When Si: silicon with 1 Ge and 1 Sb added, and 3 Si removed, in charge state −1, structure 55f95a is calculated with DFT-r2SCAN, the energy from the start is -1.38 eV.
When YNi₂Si in No. 62 is calculated with DFT-r2SCAN, the magnetic moment is 0.00 μB/atom.
When a homoepitaxial Ag(100) film grown at 300 K and 0.5 ML/s is calculated with PBE barriers and bonds in kinetic Monte Carlo, the log10 of the islands per cm² is 12.54 and the seed left bare at 1 ML is 9.77 %.
We ran PySCF (B3LYP-D4) on a system of composition (HF)₃(H₂S)(NH₂F) and found that its binding per molecule is 32.7 kJ/mol, its share of the interaction beyond pairs is 33.7 % and its largest H-F stretch is 11.2 pm.
We ran DFT-r2SCAN on LuFeB₄ in No. 55 (remark: the magnetic order is undecided) and found that its largest atomic moment is 1.45 μB, its magnetisation is 0.00 T, its size of the spin polarisation at Fermi level is 0.0 % and its lead of parallel spins over the best other order is -1.9 meV per magnetic atom.
When YAl4 in Cmmm is calculated with DFT-r2SCAN, the volume is 19.3 Å³/atom.
We ran DFT-r2SCAN on Cs2Zn3S4 in Ibam and found that its volume is 25.7 Å³/atom.
We ran HSE06 defect energies in mass action on 4H-SiC, doped with 10^20.2 cm⁻³ Al, grown at 2200 °C with anion share 1 (remark: in holes, at the solubility limit) and found that its log10 of the doping limit per cm³ is 19.38.